First-principles data

AlH(CH3)2 adsorbed on the mixed aluminum/scandium-terminated (111) face of Al3Sc already covered with 8.6 chlorine atoms per square nanometer, 1.16 nm² cell
functional: RPBE//rev-vdW-DF2
remark: the same calculation in rev-vdW-DF2 missed its lab check on clean surfaces; an adsorbed state may be short-lived; it binds differently on the clean surface
weakening of adsorption relative to the clean surface (positive if weaker): 0.67 eV

In-Ga-Zn oxide (amorphous, 1:1:4 metal atomic ratio), O atom (bonded to 1 In, 1 Ga and 1 Zn; 3.18 Å from the defect) at an O vacancy (charge 0; the missing O was bonded to 4 Zn; nearest metals Zn at 1.6 Å, Zn at 1.7 Å, Zn at 1.8 Å, Zn at 1.8 Å and Ga at 3.5 Å)
functional: r²SCAN
remark: not checked against measurements; a learned potential made the glass; with the core hole its sign may differ
O 1s binding energy shift in the initial-state approximation, relative to the O mean in the pristine film: -0.06 eV
initial-state O 1s core-level shift (CLS) from the same atom's binding energy in the pristine structure: 0.06 eV

Hf1 O2 [Pca2_1], Sc replacing Hf next to C replacing O, charge +3, at a 3-fold site of O, C1 symmetry, local vibrational mode: the highest of 3
functional: HSE06 at r2SCAN's lattice
remark: its lab check passed, but had no case like this
harmonic wavenumber: 1367 cm⁻¹

cyclo[C(CH2CH)CHCHCHCH]* → cyclo[C(CH2C)CHCHCHCH]* + H* on Ir(100)
functional: harmonic transition-state theory on RPBE//rev-vdW-DF2
log₁₀ of the forward rate constant kf (s⁻¹) at 200 °C: 6.8
log₁₀ of the forward rate constant kf (s⁻¹) at 300 °C: 7.9
log₁₀ of the forward rate constant kf (s⁻¹) at 400 °C: 8.7
log10(k_rev/s⁻¹) at 300 °C, per site at unit coverages: 6.0

α-Al2O3(0001) after chlorination, with 5.1 terminal Cl/nm² and 5.1 bridging OH/nm², reaction O-H* + SiH2Cl2 → O-SiH2Cl* + HCl (first ligand exchange), 1.37 nm² cell
functional: r2SCAN+rVV10
remark: this method missed its lab check on barriers
E_act (adsorbed reactants → TS): 2.10 eV
TS energy relative to isolated reactants: 1.85 eV
reverse barrier from an intermediate: 0.42 eV
overall barrier Eb (biggest climb from any state to a downstream state, up to and including desorption): 2.10 eV

a single Pd adatom on bare α-quartz SiO2(0001), closed by siloxane bridges
functional: GGA-PBEsol
remark: the same calculation in r2SCAN+rVV10 missed its lab check on metal adatoms
Ead, free-atom reference (negative for exothermic adsorption): -0.511 eV

t-HfO2:Lu (P42/nmc) with 6.25% Lu on the cation sublattice and 1.56% charge-compensating V_O on the O sublattice, clamped to the polar phase's (111) plane at +2% biaxial strain, in its own lowest orientation, one quasi-random Hf30Lu2O63 cell
functional: GGA-PBEsol
remark: not checked against measurements; the tetragonal cell is distorted, and is tetragonal only on average
short lattice constant of the pseudocubic cell: 5.084 Å
middle pseudocubic lattice parameter: 5.098 Å
longest pseudocubic lattice parameter: 5.191 Å

reaction Ru(tmm)(CO)3* → Ru(CH2C(CH)CH2)(CO)3* + H* on Al-terminated RuAl(100) precovered with 16.1 H per nm², 1.61 nm² cell, tmm: trimethylenemethane
functional: harmonic transition-state theory on r2SCAN+rVV10//rev-vdW-DF2
remark: the same calculation in rev-vdW-DF2 missed its lab check on clean surfaces' barriers; may be too fast, as any rise to the separated fragments isn't counted
log₁₀ of the forward rate constant kf (s⁻¹) at 200 °C: -3.6
log₁₀ of the forward rate constant kf (s⁻¹) at 300 °C: -0.6
log₁₀ of the forward rate constant kf (s⁻¹) at 400 °C: 1.5

glassy Zn2SiO4, reaction Si-O + NH3 → Si-NH2 + H-O of one molecule with one Si-O bond, at one 1.63 Å bond picked as typical, with the attacked Si bonded to 4 O, and the leaving O to 1 Si and 2 Zn at angles of 124° and 129° to the bond, at the transition state
functional: r2SCAN+rVV10
remark: a learned potential made the glass; other bonds change too; the attacked bond doesn't fully break
wavenumber of the imaginary mode with the remaining glass immobilised: 179 cm⁻¹
Si–O distance (attacked atom to leaving atom): 1.78 Å
internuclear distance r between the attacked silicon and the nitrogen of the attacking molecule: 2.27 Å
N(molecule)–H(transferred) distance: 1.58 Å
distance between the leaving-group oxygen and the transferring hydrogen: 1.03 Å

bare Ru(0001), band of the antisymmetric W-F stretch of F bonded to Ru and W (one mode per cell) at the reacting site before the step WF4* → WF3* + F* (earlier: WF6 dissociates at its bond to F, then the fragment gives F to the face), 1.0 nm² cell
functional: GGA-PBEsol
remark: not checked against measurements
surface-normal component of the infrared intensity per cell: 0.1 km/mol

Ca1 F2 [Fm-3m], C replacing F
functional: r²SCAN
remark: this charge state isn't settled
Bader charge of the C atom in charge state +5: 2.64 e
Bader charge of the C atom in charge state +3: 1.18 e
Bader charge of the C atom in charge state +2: 0.53 e
Bader charge of the C atom in charge state +1: -0.10 e
Bader charge of the C atom in charge state 0: -0.72 e
Bader charge of the C atom in charge state -1: -1.30 e

wurtzite ZnO [P6_3mc], Sb replacing Zn, net spin 1 μB at charge +2 and 0 μB at charge +1
functional: HSE
remark: one charge is never the lowest (negative U)
(+/2+) charge transition level above the VBM: 1.38 eV
(+/2+) charge transition level below the CBM: 1.17 eV

β-Si3N4(0001) surface with 6.0 OH/nm² and 6.0 NH/nm², reaction O-H* + InMe3 → O-InMe2* + CH4 (first ligand exchange), 1.50 nm² cell
functional: r2SCAN+rVV10
saddle-point distance R(H···C) of the bond formed in the reaction: 1.51 Å
saddle-point distance R(In···O) of the bond formed in the reaction: 2.38 Å
saddle-point distance R(O···H) of the bond broken in the reaction: 1.15 Å
saddle-point distance R(In···C) of the bond broken in the reaction: 2.37 Å
lower bound on the magnitude of the unstable-mode frequency at the transition state: 893 cm⁻¹

the reaction Al(C2H5)F* → AlF* + C2H5* on Al-terminated NiAl(100)
functional: rev-vdW-DF2
dTS(Al-C), breaking bond: 2.92 Å
rigid-slab imaginary frequency at the first-order saddle point, given as a positive number: 41 cm⁻¹
net charge on the adsorbate at the saddle point (Bader partitioning): -1.08 e
E_ZPE(TS) − E_ZPE(IS): -0.03 eV

lone W adatom on the Mn-alloyed Al(111) surface, with Mn in 25% of top-layer sites
functional: r2SCAN+rVV10
remark: this method missed its lab check on metal adatoms; the adatom is metastable, as it's lower once it enters or rearranges the surface; the adatom is partly embedded, or the surface buckles under it; the added element's arrangement is assumed
Ead, free-atom reference (negative for exothermic adsorption): -5.126 eV

Si(100)-(2×1), with one OH and one H on each dimer, and every OH on the same side of the row, C atom (in C10H10Ni; bonded to H and 2 C, and to Si of the surface; one of 2 alike) of reacted NiCp2 (inserted into a surface Si-Si bond), coverage 0.85 per nm²
functional: r2SCAN ΔSCF on r2SCAN+rVV10 geometries
remark: its lab check passed, but had no case like this; the surface is metastable, as it has a lower form; other products may be lower
C 1s BE (vs. E_vac of the adsorbate-free surface, one-point calibration to experiment): 288.68 eV

N1 Ta1 [P-6m2], one Br atom captured by the N monovacancy, Br next to 6 Ta and 8 N
functional: r²SCAN
Br vibrational energy ħω (lowest of three modes, frozen host lattice): 40 meV
second-lowest of the three local vibrational mode energies of Br (host atoms fixed): 40 meV
highest of the three localised-mode energies of bromine (frozen host): 43 meV

MgO/ZnO superlattice (rock salt, (110) orientation), 2 and 2 cation planes in turn, stress-free
functional: GGA-PBEsol
remark: not checked against measurements
energy with respect to 0.5 rock-salt MgO + 0.5 wurtzite ZnO: 103.1 meV per formula unit

elementary step HCOOH* → COOH* + H* on (CH3)3CN-covered Mo(110) with 1.7 preadsorbed (CH3)3CN per nm², 1.75 nm² cell
functional: rev-vdW-DF2
remark: not checked against measurements
reaction energy with each species adsorbed separately: -0.54 eV

AlN(0001), with three F for every four top Al atoms, surface Al atom (bonded to 3 N, and to Cl of the adsorbate; 1.8 Å below the adsorbate-free surface's top heavy atom; one of 2 alike) beside intact adsorbed BCl3, coverage 1.00 per nm²
functional: PBEsol ΔSCF on r2SCAN+rVV10 geometries
remark: its lab check passed, but had no case like this; the slab has an unscreened polarization field; the slab's own field lowers the top's lines by roughly 0.55 eV against the substrate's; its calibration, in a metal, may not carry over; a bond of the surface opens
Al 2p3/2 BE (vs. E_vac of the adsorbate-free surface, one-point calibration to experiment): 80.13 eV

2H-WSe2 [P63/mmc], Mo on W's site next to interstitial H, 2H polytype, at the measured lattice, charge +1, atom: Se with 2 W at 2.52 Å and 1 Mo at 2.53 Å, 2.5 Å from the defect
functional: HSE06 ΔSCF on r2SCAN geometries
remark: such values missed their lab check, which had only other elements
binding-energy shift of the Se 3d photoemission peak from its position in the defect-free material: 0.37 eV

rhombohedral LaAlO3 [R-3c], H interstitial defect next to Mg replacing Al, in its lowest form at each charge
functional: HSE
remark: rough, as the host's stress is far from linear; not checked against measurements
E_f(strained) − E_f(unstrained) for q = -2 at EF = E_VBM, hydrostatic ΔV/V0 = -1.5%: 285 meV
E_f(strained) − E_f(unstrained) for q = -2 at EF = E_VBM, hydrostatic ΔV/V0 = +1.5%: -285 meV
ΔE_form (+2% biaxial strain, (001) plane, q = -2, EF at VBM): -781 meV
formation enthalpy change of the defect in charge state -2 with uniaxial loading along [100] to -1% strain, preferred orientation, Fermi energy at the valence-band edge: -167 meV

initially bare Cu(110), then modified (added N: 2.8 per nm²), recoil ejection of N from the surface, kick along the outward normal to the N atom, which has 4 N-Cu bonds to the surface and lies 0.02 Å below the highest atom, 0.72 nm² cell at 0 K, one trajectory after a recoil of 5.247 eV
functional: r2SCAN molecular dynamics
instantaneous Ek of N in the surface-normal direction at 110.26 fs: 0.12 eV

diamond (C), C interstitial, net spin 1 μB at charge -1 and 0 μB at charge -2, in a metastable form at charge -1
functional: r²SCAN
remark: one charge would lose its carrier to a band; such energies were too low in their lab check
vertical emission energy for recombination of a valence band hole with the defect in charge state -2: 4.32 eV

In-Ga-Zn oxide (amorphous, 1:2:1 metal atomic ratio), O atom (bonded to 3 Ga; 3.24 Å from the defect) at interstitial H (charge +1; as a hydroxyl; nearest metals Ga at 2.3 Å, Ga at 2.6 Å, In at 2.7 Å, Ga at 2.8 Å and In at 3.0 Å)
functional: r²SCAN
remark: such values missed their lab check; a learned potential made the glass
C_Q (e²qQ/h) of ¹⁷O: 5.53 MHz
quadrupolar asymmetry parameter ηQ: 0.48

bare Ag(111) slab, N atom (in H3N2; bonded to 2 H and N, and to Ag of the surface) of the adsorbed product of the step N2H4 → NHNH2* + H* (N2H4 dissociates at a bond to H), coverage 0.87 per nm²
functional: PBEsol ΔSCF on r2SCAN+rVV10 geometries
remark: the product may have lower forms
N 1s core-level binding energy relative to EF (calibrated against one experimental peak): 399.90 eV

wurtzite GaN [P63mc], interstitial Ag, charge +2, spin 1/2, about Cs symmetry, nucleus: Ga with 4 N at 1.88 to 2.03 Å and 1 Ag at 2.53 Å, 4.24 Å from the atom with the most spin, mean of 2 alike
functional: DD-PBE0 on HSE06 geometries
remark: the isotropic part lacks core polarization
isotropic hf interaction constant a of ⁶⁹Ga: -9.56 MHz
Ga-69 dipolar hyperfine constant A_dip (A∥ = A_iso + 2A_dip): 0.65 MHz

interstitial H near the interface of amorphous ZrO2 on amorphous Al2O3, 1.6 Å into the amorphous ZrO2 from interface 2, bonded to 1 O at charge +1, bonded to 2 Zr at charge -1
functional: HSE
remark: one site in one model; a metastable level; the H stays a proton, with its electrons on the stack's own atoms; its depth differs with its charge; this method missed its lab check
(+1/0) charge transition level above the a-ZrO2 VBM: 4.85 eV
(+1/0) charge transition level below the CBM of amorphous ZrO2: 0.22 eV
(+1/0) charge transition level above the a-Al2O3 VBM: 4.46 eV
(+1/0) charge transition level below the CBM of amorphous Al2O3: 0.98 eV
(0/-1) charge transition level above the a-ZrO2 VBM: 2.27 eV
(0/-1) charge transition level below the CBM of amorphous ZrO2: 2.80 eV

ZnInGaO4 [R3m], Co on Zn's site, ordered model, charge +1, 4 unpaired electrons, no free-carrier scattering, 1e20 defects/cm³, averaged over directions
functional: HSE06 (partly with r2SCAN force constants) + T-matrix and Boltzmann transport
remark: the same calculation in r2SCAN missed its lab check on dopants that give free carriers; the defect's scattering is probably a little low; leaves out scattering by the defect's spin or reorientation; the change in the bonds probably reaches beyond the atoms calculated; the real, disordered material conducts heat much less well
κ_lat at room temperature with the defect modeled as a pure force-constant perturbation: 22.3 W/(m K)

one-layer-thick 2D MoS2, one impact of a neutral 5 eV F atom, incident along the normal, aimed at a point 0.1 Å from the highest Mo atom, on a line that passes 1.77 Å from S at the top and 1.80 Å from S at the top, slab at 0 K, depths below the host's highest atom, negative above it
functional: r2SCAN molecular dynamics
remark: one trajectory, not a mean
kinetic energy of the substrate at t = 1.2 fs: 0.00 eV
kinetic energy of the substrate at t = 9.6 fs: 0.00 eV
kinetic energy of the substrate at t = 18.1 fs: 0.00 eV
kinetic energy of the substrate at t = 27.3 fs: 0.08 eV
kinetic energy of the substrate at t = 48.3 fs: 2.33 eV
kinetic energy of the substrate at t = 81 fs: 1.85 eV

regular Zn atom (as a self-trapping site) near the interface of amorphous Al2O3 on amorphous InGaZn4O7, 3.5 Å into the amorphous InGaZn4O7 from interface 2, at a site bonded to 4 O, Fermi level at the VBM of amorphous InGaZn4O7
functional: r²SCAN
remark: one site in one model; not checked against measurements
formation energy referenced to the neutral as-built site, charge state 0: 0.00 eV

bilayer of GaSe-type GaInS2 (S-Ga-In-S from the bottom) on SnSe2 with its upper layer shifted 1/6 of the cell's long diagonal from AbC CbbC stacking, sites lettered from the bottom, anions in capitals, strained to a common lattice, AbC AccA is at 1/3
functional: r2SCAN+rVV10
remark: not checked against measurements
energy relative to AbC AccA stacking: 44.19 meV per unit cell
vertical distance between the nearest atomic planes of adjacent layers: 3.543 Å
out-of-plane potential difference (top minus bottom, in vacuum): -302.7 mV